CH3N(C)CH2CH2NCH on the mixed aluminum/nickel-terminated NiAl (110) surface | optB88-vdW//rev-vdW-DF2 (remark: the same calculation in rev-vdW-DF2 missed its lab check) | reaction energy to form it from the gases CH4, NH3 and H2 6.14 eV
TiO2 with a rutile-type crystal structure, (110) film at -0.5% biaxial strain, space group Imma, the ideal rutile cell's axes a ≤ b, single domain at 0 K and fixed strain | r2SCAN+rVV10 with PBEsol's Born charges and ε∞ (remark: this method missed its lab check; its symmetry isn't settled; undoped rutile TiO2 comes out much too soft) | lowest eigenvalue of ε(0) 146 | second-largest principal static dielectric constant 295 | largest principal zero-frequency dielectric constant 297
bare Si(001) slab with the (2×1) reconstruction, band of the wag of SiH2 bonded to Ge and Si (one mode per cell) at the reacting site after the step Si2H6(g) → Si2H5* + H* (at neighbouring atoms of two dimers in one row (bare Si and bare Ge)), 2.4 nm² cell | PBEsol (remark: not checked against measurements; the product may have lower forms) | IR intensity per cell from the dynamic dipole normal to the surface 3.2 km/mol
Co(0001) (clean surface), Cl atom (bonded to Mo, and to 2 Co of the surface; one of 2 alike) of intact adsorbed MoCl5, coverage 1.19 per nm² | PBEsol ΔSCF on r2SCAN+rVV10 geometries (remark: its lab check passed, but had no case like this; at best metastable, as a reacted form is lower) | Cl 2p3/2 core-level binding energy (CLBE, Fermi-level reference, aligned to one measured peak) 198.88 eV
CH3C(CH)CH(ads) → CH3C(C)CH(ads) + H(ads) on ε-TaN(10-11) (N termination) | harmonic transition-state theory on optB88-vdW//rev-vdW-DF2 (remark: the same calculation in rev-vdW-DF2 missed its lab check on barriers; the barrier may be far too high, as the path may not begin at the reactant's lowest pose) | log10 k_fwd (s⁻¹) at 200 °C 3.1 | log10 k_fwd (s⁻¹) at 300 °C 4.8 | log10 k_fwd (s⁻¹) at 400 °C 6.0 | log₁₀(k_−1/s⁻¹), reverse step, per site with θ = 1 for each reacting adsorbate, T = 300 °C 3.4
F-43m 3C-SiC with Te impurities filling 6.25% of the Si sites (N_Te = 3.0×10²¹ cm⁻³), periodic array of neutral dopants, at the undoped r2SCAN lattice, no spin-orbit coupling | HSE06 on r2SCAN geometries (remark: not checked against measurements) | energy shift of the top of the valence band on doping, with the cores of the host atoms lined up -0.209 eV | retained spectral weight at the valence band maximum (VBM) 97 % | Te character of the VBM 1.9 % | host-core-aligned shift of the conduction band minimum (CBM) with doping -0.491 eV | Bloch spectral weight of the CB edge 97 % | percentage contribution of tellurium to the conduction band minimum (CBM) 18 %
host O atom near the interface of a-HfO2 on a-In3GaZn2O8, 2.1 Å into the amorphous HfO2 from interface 2, total charge +1, reaction: O-H → H on another O, sought towards the channel's middle | r2SCAN + transition-state theory with a kT/h prefactor (remark: one path at one site in one model; not checked against measurements) | base-10 logarithm of the reverse rate constant (s⁻¹) including zero-point energy at 125 °C 8.1 | base-10 logarithm of the reverse rate constant (s⁻¹) including zero-point energy at 400 °C 10.3
aqueous [Zr(C4H3O6)(OH)(H2O)3], pentagonal bipyramidal, singlet, ligand bound by 1 alcohol O and 2 carboxyl O, protonated at alcohol O; ligand, in any protonation state: L-tartrate | ωB97M-V/SMD//B3LYP-D4 with no outer waters | Wiberg bond order from Zr to the ligand's alcohol O 0.73 | smallest Zr–O_carboxyl WBI 0.42 | WBI_max for Zr–O(carboxyl) 0.49 | Wiberg index for the zirconium–hydroxide bond 1.01 | smallest Wiberg bond order among the Zr–OH2 bonds 0.30 | highest WBI among the Zr–H2O bonds 0.33